Computed values

Crystal & Space group & Case & Functional & Remark & Result \\
\hline
a-InZnO (In:Zn = 1:3) & - & O atom (bonded to 2 In and 2 Zn; 3.22 Å from the defect) at interstitial H (charge +1; as a hydroxyl; nearest metals Zn at 2.4 Å, Zn at 2.4 Å, Zn at 2.6 Å, In at 2.6 Å and In at 2.9 Å) & LAK on r2SCAN geometries & such values missed their lab check; a learned potential made the glass & NQCC C_Q for ¹⁷O -2.28 MHz \\
Ta2AlC & P63/mmc & B trapped at a vacancy of Al, B next to 4 Al and 6 Ta, including the vacancy's formation, B taken from α-rhombohedral B, removed Al referred to the pure element & RPBE on rescaled r2SCAN geometries & not checked against measurements & solution energy without ZPE correction 2.49 eV \\
Sn atom dissolved interstitially in amorphous Zr$_2$Al$_2$O$_7$ & - & lowest-energy site per supercell, averaged over supercells & r2SCAN meta-GGA & not checked against measurements; a learned potential made the glass; charge or spin leaves the guest in some cells; a charge between them is left out, as it didn't stay on the guest & transition level (2+/0) above E$_v$ 3.18 eV \\
Pt(MeCp)Me3 adsorbed on fluorinated anatase TiO2(101), with 5.2 terminal F and 5.2 bridging F per nm² & - & not dissociated, surface concentration 0.86E14 cm-2 & rev-vdW-DF2//r2SCAN+rVV10 & not checked against measurements; the gap nearly closes, so it's sensitive to the cell and method & adsorbate binding energy E$_b$ (more negative = stronger binding) -0.76 eV \\
C-type yttrium sesquioxide & - & Zr$_{\mathrm{Y}}$ center, defect charge 0, S = 1/2, Y position (6 × O, d$_{avg}$ = 2.28 Å), ~C3 point symmetry & PBEsol on HSE06 geometries & - & integrated spin density summed over all O sites 0.39 electrons; integrated spin density summed over all Y sites 0.23 electrons; integrated spin density summed over all Zr sites 0.39 electrons \\
Ga dangling bond (two Sb and one O neighbours) near the interface of Al$_2$O$_3$ on Ga-terminated GaSb(001) & - & 0.2 Å into the GaSb from interface 1, the upper cation-terminated (001) face of GaSb against Al2O3, total charge 0, reaction: Ga• + H2O → Ga-OH + H & r2SCAN meta-GGA & one path at one site in one model; the released atom ends up bonded, not free; the products have a lower arrangement; not checked against measurements & final-state energy relative to the isolated neutral dangling bond and gas-phase H$_2$O -0.36 eV \\
In-Ga-Zn oxide (amorphous, 2:1:3 metal atomic ratio) & - & O atom (neighbours Zn at 2.00 Å (which has 4 O), Zn at 2.02 Å (4 O), Zn at 2.07 Å (4 O), In at 2.12 Å (4 O); 2.32 Å from the defect) at an O vacancy (charge +2; the missing O was bonded to 2 In and 1 Zn; nearest metals Zn at 2.1 Å, In at 2.4 Å, In at 2.8 Å, Zn at 3.1 Å and Zn at 3.1 Å) & HSE06 on r2SCAN geometries & such values missed their lab check; a learned potential made the glass; includes a lasting rearrangement of the glass & NQCC C_Q for ¹⁷O 1.15 MHz; electric field gradient asymmetry parameter 0.68 \\
Si(110), with one H on each top Si atom & - & etch step (*Si)SiF3 + F2(g) → *SiF + SiF4(g) (F2 breaking the last Si-Si back bond; once the site has reacted with 2 HF), 1.25 nm² cell & RPBE//r2SCAN+rVV10 & not checked against measurements; may include the relief of strain in an etched pit & energy of the separated products relative to the separated reactants -9.43 eV \\
α-aluminum(III) oxide & R$\bar{3}$c, no. 167 & (C$_{\mathrm{Al}}$ + Ca$_{\mathrm{Al}}$) complex, charge -3, C1 symmetry, atom: the defect's C, with 2 O, 1 Al and 1 Ca as neighbours & r2SCAN meta-GGA & - & on-site force constant along the stiffest axis (all other atoms fixed) 33.9 eV/Å²; second-largest eigenvalue of the single-atom Hessian (all other atoms frozen) 21.8 eV/Å²; minimum principal value of the onsite force-constant tensor Φ$_{ii}$ (all other atoms clamped) 15.2 eV/Å² \\
gas-phase reaction V(iPr)4 → VH(iPr)3 + propene & - & - & ωB97M-V//PBE0-D3(BJ) & not checked against measurements & free energy change ΔG for the reaction at 500 K, 1 bar 20 kJ/mol; free energy change ΔG for the reaction at 700 K, 1 bar -18 kJ/mol \\
first transition state in the aqueous cleavage of the Ti-O bond of Ti(OH)3-OTi(OH)3 (a cluster model of TiO2) by HO2⁻ (keeping its O-O bond) & - & 3 further explicit waters, etchant at 1 mol/L, a path on which the metal first binds the new group; at this point: Ti-O forms & B3LYP-D4/C-PCM & - & imaginary frequency (absolute value) 55 cm^-1 \\
hexagonal La2O3 & P-3m1 & Sb on La's site, net spin 1 μB at charge -1 and 0 μB at charge -2, in a metastable form at charge -2 & HSE06 + one-dimensional multiphonon theory & one charge is never the lowest (negative U); such values missed their lab check badly, and real capture can be far faster & σ$_n$ (direct multiphonon, 300 K, q = -1) 4.2e-17 cm²; σ$_n$ (direct multiphonon, 150 K, q = -1) 1.9e-17 cm²; σ$_n$ (direct multiphonon, 450 K, q = -1) 5.5e-17 cm²; electron capture coefficient C$_n$ at 300 K by direct multiphonon capture, initial charge state -1 4.9e-10 cm³/s; E$_a$ of the electron capture cross section around 300 K, defect initially in charge state -1 0.02 eV \\
transition state of the gas-phase ligand exchange V(N(CH3)2)4 + SiH2Cl2 → V(N(CH3)2)3Cl + SiH2ClN(CH3)2 & - & via the spin-doublet route & ωB97X-D3(BJ) & - & incipient Si–N bond distance 1.89 Å; Mayer bond order of the developing silicon–nitrogen bond 0.70 \\
a-InZnO (In:Zn = 2:1) & - & O atom (bonded to 2 In and 2 Zn; 3.16 Å from the defect) at an O vacancy holding one H (charge +1; as H on metal; the missing O was bonded to 3 In and 1 Zn; nearest metals Zn at 2.0 Å, In at 2.1 Å, In at 2.2 Å, In at 2.8 Å and In at 3.5 Å) & HSE06 on r2SCAN geometries & such values missed their lab check; a learned potential made the glass; the sign means little, as η is near 1 & NQCC C_Q for ¹⁷O -1.64 MHz \\
TiSi2 & Fddd & randomly placed Pt atoms on Ti sites, 2.9 per 100 lattice sites, or 9% of the Ti sites, atoms at rest, averaged over directions & PBEsol + Kubo-Greenwood & - & residual resistivity ρ$_0$ 125 μΩ-cm; concentration-normalised residual resistivity of the defects 44 μΩ cm per % of sites \\
non-crystalline InGaZnO$_4$ formed by cooling at 3 kelvin per picosecond & - & O atom (bonded to 1 Ga and 2 Zn; to 1 Ga and 3 Zn without the defect; 2.63 Å from the defect) at an O vacancy with one H 3.4 Å away (charge -1; as H on metal; the missing O was bonded to 2 Ga and 2 Zn; the metals nearest to the vacant site are Zn at 1.3 Å, Zn at 1.6 Å, Ga at 2.3 Å, In at 2.8 Å and Ga at 3.2 Å) & r2SCAN meta-GGA & not checked against measurements; a learned potential made the glass; it may ionize in a larger cell; metals trap two of the electrons, and in HSE06 such forms are almost never as stable as charge +1; without the cell's charged background, about 0.2 eV higher per unit of positive charge; with the core hole its sign may differ & O 1s BE shift (initial state only) vs. mean O BE of the defect-free film -0.13 eV; change in the atom's initial-state O 1s binding energy on introducing the defect -0.48 eV \\
an O vacancy holding one H in amorphous In-Nb oxide (In:Nb = 5:1) & - & - & r2SCAN meta-GGA & a learned potential made the glass; not checked against measurements; leaves out levels buried in the valence band; some of its traps are shallow in r2SCAN, and may ionise in a larger cell & σ of the occupied KS defect level over sites, charge -1 0.34 eV \\
H-covered Ge(001)-2×1 & - & reaction AsH3(g) + H* → AsH2* + H2(g) (exchange with a surface group; the two bonds swap partners) at a surface Ge atom, 2.56 nm² cell & rev-vdW-DF2//r2SCAN+rVV10 & not checked against measurements & reactant adsorption energy (negative if bound) -0.19 eV; overall reaction energy, from separated reactants to separated products -0.56 eV; E(adsorbed products) − E(separated reactants), before desorption -0.59 eV; desorption energy of the gaseous product 0.03 eV \\
oxygen vacancy (V_O) close to the interface between amorphous SiO$_2$ and amorphous InGaZnO$_4$ (model 2) & - & 0.5 Å into the amorphous InGaZnO4 from interface 2, total charge 0, reaction: the O vacancy + H2 → 2 H on its cations & r2SCAN+rVV10 + transition-state theory with a kT/h prefactor & one path at one site in one model; not checked against measurements & log10 of the ZPE-corrected forward rate constant in s⁻¹ at 125 °C -1.4; log10 of the ZPE-corrected forward rate constant in s⁻¹ at 400 °C 4.6; log10 of the ZPE-corrected reverse rate constant in s⁻¹ at 125 °C -13.6; log10 of the ZPE-corrected reverse rate constant in s⁻¹ at 400 °C -2.5 \\
hexagonal wurtzite CdSe (P6₃mc) containing 2.4×10²⁰ In per cm³ on Cd sites, 1.39% of them & - & periodic doping, neutral charge state, lattice vectors held at pristine r2SCAN+rVV10 values, SOC off & LAK on r2SCAN geometries & not checked against measurements & dopant-induced energy shift of the lowest-lying state split from the valence-band edge -0.246 eV; Bloch spectral weight of the lowest level of the split VBM 7 %; change in energy with doping of the next-to-lowest level arising from valence band edge splitting -0.003 eV; weight of the second-lowest split VBM level in the spectral function 92 % \\
3C-carborundum & - & (B$_{\mathrm{Si}}$ + B$_{\mathrm{Si}}$) complex, 3C polytype, charge -1, Cs symmetry, local vibrational mode: the 3rd highest of 4, mostly of atoms other than the defect's B and B, in a phonon gap & r2SCAN meta-GGA & - & lower of the kinetic energy distribution (KED) fractions for the 2 carbon atoms 1.66 Å from the defect's boron 0.03 \\
uncovered (110) surface of GeO$_2$ with the rutile structure & - & ordered monolayer of the amine C4H11N (R-NH2 → RNH2*, R = butyl), molecules packed at 4.2 per nm², 3 to a cell & rev-vdW-DF2 & this kind of calculation missed its lab check; sensitive to the slab's thickness; such tilts were far too large; not every molecule is bonded to the surface & average angle between the molecular tails and the surface normal 46 deg \\
In-Ga-Zn oxide (amorphous, 1:3:2 metal atomic ratio) & - & O atom (bonded to 1 In, 1 Ga and 1 Zn; 3.25 Å from the defect) at interstitial H (charge -1; as a hydroxyl; nearest metals Zn at 2.7 Å, Ga at 2.7 Å, Ga at 2.9 Å, In at 2.9 Å and Ga at 3.2 Å) & LAK on r2SCAN geometries & such values missed their lab check; a learned potential made the glass; metals trap two of the electrons, and in HSE06 such forms are almost never as stable as charge +1 & NQCC C_Q for ¹⁷O 4.71 MHz \\
Si$_2$Cl$_6$* → 2 SiCl$_3$* on Si-terminated tetragonal MoSi$_2$(112) with 4.8 I/nm² preadsorbed & - & A = 1.24 nm² & optB88-vdW//rev-vdW-DF2 & the same calculation in rev-vdW-DF2 missed its lab check on clean surfaces' barriers; the barrier may be too high, as the path starts above the reactants' lowest state; the surface itself rearranges; the layer rearranges into a higher form than its reference, and a lower one may exist; the clean surface's value is doubtful & change in transition-state energy from the clean surface, with both energies relative to the gas 2.41 eV \\
SiI$_3$OC(CH$_3$)(CHC(CH$_3$)(O))* → acac* + SiI$_3$* on Co/Si-terminated CoSi$_2$(110) & - & acac: acetylacetonate & rev-vdW-DF2 & this method missed its lab check; a lower path, on which other bonds change too, may exist & transition-state energy referenced to the vapour-phase reactant -1.64 eV \\
missing Si atom close to the Al$_2$O$_3$/Si(001) heterointerface & - & 4.6 Å into the Si from interface 2, the lower (001) face of Si against Al2O3, at a site bonded to 4 Si & TASK & one site in one model; a nearby site is lower; a lower state of another sort isn't counted; not converged with the cell's size; the same calculation in HSE06 missed its lab check & Fermi energy relative to the Si VBM at which charge states -1 and -2 are equally stable 0.43 eV \\
HfSiO4 & I41/amd & Cu on Hf's site, charge -1, spin 1, about C2v symmetry, nucleus: Cu with 6 O at 1.99 to 2.18 Å, part of the defect and with the most spin & HSE06 hybrid DFT & - & ∫(ρ↑ − ρ↓) dV over the atom's Voronoi cell 1.094 electrons; s-orbital spin population in the atom's PAW sphere -0.004 electrons; N$_p$↑ − N$_p$↓ in the atom's PAW sphere -0.007 electrons; N$_d$↑ − N$_d$↓ in the atom's PAW sphere 1.107 electrons \\
a free-standing (100) film of 8 cation layers cut from tetragonal (P42/nmc) HfO2 & - & indexed on a 3.6 × 3.6 × 5.2 Å cell, with 4 H2O taken up on each face per 37 Å² cell & r2SCAN on r2SCAN+rVV10 geometries & not checked against measurements; it may have no barrier to the lower form; only metastable & excess energy over the bulk monoclinic (P21/c) polymorph and free H$_2$O molecules at 0 K -9.4 meV per cation \\
CHCHCCHCCHCH adsorbed on Al/Cu-terminated η2-CuAl(001) (axes b < c < a) & - & - & RPBE//rev-vdW-DF2 & the same calculation in rev-vdW-DF2 missed its lab check & formation energy ΔE$_f$ with respect to gaseous CH$_4$ and H$_2$ 10.29 eV \\
Int2 of Y-O bond breaking in YCl$_2$(H$_2$O)-OY(OH)$_2$(H$_2$O) by H$_2$O$_2$ in aqueous solution (cluster model of Y$_2$O$_3$, O-O bond of the reagent kept) & - & 3 further explicit waters, etchant at 1 mol/L, a path on which the metal first binds the new group; at this point: with the bond whole and a new group other than water on the metal & ωB97M-V/SMD//B3LYP-D4 & - & bond order (Wiberg) of the Y–O linkage to the departing fragment 0.44 \\
amorphous In-Ga-Zn oxide (In:Ga:Zn = 5:1:3) & - & Zn atom (bonded to 4 O; 2.97 Å from the defect) at interstitial H (charge +1; as a hydroxyl; nearest metals Zn at 2.3 Å, Zn at 2.4 Å, Zn at 2.6 Å, In at 2.8 Å and Zn at 3.0 Å) & r2SCAN meta-GGA & such values missed their lab check; a learned potential made the glass & ⁶⁷Zn quadrupole coupling C_Q (eQV_zz/h) 25.9 MHz; electric field gradient asymmetry parameter 0.76 \\
HfZrO4 & Pc & Ta on Hf's site next to a vacancy of O, polar orthorhombic phase, Hf and Zr in alternate (001) planes, charge +3, on the O site with 2 Hf at 2.13 to 2.25 Å and 2 Zr at 2.13 to 2.26 Å, atom: Ta with 6 O at 1.90 to 2.18 Å, part of the defect & HSE06 ΔSCF on r2SCAN geometries & such values missed their lab check, which had only other elements; the frozen core may make Ta's shifts 10 to 20% too large & Ta 4f BE shift referenced to the tantalum-on-hafnium defect with charge +1 -0.03 eV \\